First-principles data

Cs4SnPb3Sb4 [P3m1] by r²SCAN -> electron effective mass 0.20 m_0
V3Ta2MoC6 [#99] by HSE12 -> N(E) within ~0.4 eV of EF 0.311 states/eV per atom
Sc3ZnS [#221] by LDA -> N(E) within ~0.2 eV of EF 0.572 states/eV per atom, Hill shear modulus 52.79 GPa, Hill-averaged Young's modulus 131.5 GPa, single-crystal elastic constant C11 224.2 GPa, single-crystal elastic constant C12 17.00 GPa, single-crystal elastic constant C44 32.41 GPa
RbLiSnCl6 [#149], (0001)-plane biaxial strain: +1.6%, cell clamped out of plane by PBEsol+D3(BJ)+SOC -> theoretical Eg 3.0 eV
BaAl2Te4 [#97] by HSE06 -> theoretical minimum direct band gap 2.479 eV
ordered Hg0.25Zn0.75Se [#160] by PET-OMat-S (machine-learned potential) -> average volume per atom 25 Å³ per atom
InTe [Fm-3m], +1.2% biaxial strain in the (111) plane by MACE-MPA-0 (machine-learned potential) (remark: without LO-TO splitting) -> highest optical phonon frequency at Γ 65 cm⁻¹
Ti6CN5 [#162] by r²SCAN -> average volume per atom 10 Å³ per atom
TiS2 [#166] by HSEsol -> theoretical Eg 0.4 eV; vs observed: TiS2 (1T, P-3m1): band gap = 0.17 eV
ordered Cd2Sn0.5Si0.5O4 [#216] by PBEsol -> bulk modulus 149 GPa
ScCu2GaO4 [#164] by LDA -> electron effective mass 0.47 m_0
Lu2NS [#160] by r²SCAN -> 300 K lattice-scattering resistivity in the basal plane 33.04 μΩ·cm, phonon-limited resistivity along the c axis at 300 K 138.5 μΩ·cm, dimensionless electron–phonon coupling λel-ph 0.494, electronic mean free path at T = 300 K 4.144 nm
NbInPb [#63] by PET-OMAD-S (machine-learned potential) (remark: without LO-TO splitting) -> highest optical phonon frequency at Γ 184 cm⁻¹
D019 Fe3Sn, -2.4% equibiaxial strain in (0001) by PBEsol (remark: without LO-TO splitting) -> highest optical phonon frequency at Γ 305 cm⁻¹
In4PAs2Sb [I-4] by PBEsol0 -> theoretical Eg 0.9 eV
Ca2Pd3Si [#166], -1% equibiaxial strain in (11-20) by r²SCAN (remark: without LO-TO splitting) -> highest optical phonon frequency at Γ 284 cm⁻¹